Computed values

Formula; Symmetry; System; Functional; Isotropic ¹⁷O HFCC [MHz]; ¹⁷O dipolar hyperfine coupling T (A∥ = a_iso + 2T) [MHz]; ¹⁷O NQCC [MHz]; Spin-up minus spin-down electron count in the atom's Voronoi cell [electrons]
quartz (silicon dioxide); P3₂21, #154; (C_{Si}–N_{O}) defect complex, charge 0, spin 1/2, about C1 symmetry, nucleus: O with 1 C at 1.39 Å and 1 Si at 1.64 Å, 2.29 Å from the atom with the most spin; PBEsol on HSE06 geometries; -0.16; -8.53; -9.70; 0.046